{"formula": "Ti2MoHf3N6", "sg": "#12", "xc": "r2SCAN", "average distance from the Mo site to its 6 nearest neighbors [angstrom]": 2.261}
{"formula": "V2TiMoO8", "sg": "#8", "xc": "PBEsol", "average distance from the Mo site to its 6 nearest neighbors [angstrom]": 1.965}
{"formula": "MoHfSe2Te2", "sg": "#10", "xc": "rVV10", "average distance from the Mo site to its 6 nearest neighbors [angstrom]": 2.751}